Q: What does r²SCAN give for TaNb2Mo3(100) surface (space group Pmma) (9.1 Å film)?
A: The surface energy γ is 2.6 J/m^2.

Q: What does AM05 give for MgRuRhSi(110) surface (space group F-43m) (6.3 Å film) (remark: doubtful: it includes the strain energy of another functional's geometry)?
A: The surface energy γ is 2.1 J/m^2.

Q: What does EAM (force field) give for the (10-11) surface of Ag3Cu2 (space group R-3m) (12.0 Å film)?
A: The surface energy γ is 1.1 J/m^2.

Task: estimate the optPBE-vdW result for MgScNi(10-10) surface (space group P-62m) (12.1 Å film).
Answer: surface energy γ 1.2 J/m^2

Q: What does HSE give for RuCo2Ni(11-20) surface (space group R3m) (6.3 Å film) (remark: doubtful: it includes the strain energy of another functional's geometry)?
A: The surface energy γ is 2.0 J/m^2.

Task: estimate the optB86b-vdW result for Ir2Rh(001) surface (space group I41/amd) (5.7 Å film) (remark: doubtful: it includes the strain energy of another functional's geometry).
Answer: surface energy γ 3.1 J/m^2

Task: estimate the HSE result for SrAg2Zn(11-20) surface (space group R-3m) (6.8 Å film) (remark: doubtful: it includes the strain energy of another functional's geometry).
Answer: surface energy γ 0.7 J/m^2

Task: estimate the MS1 result for the (010) surface of Mg2MnGaN4 (space group Pmn21) (11.4 Å film) (remark: doubtful: it includes the strain energy of another functional's geometry).
Answer: surface energy γ 1.3 J/m^2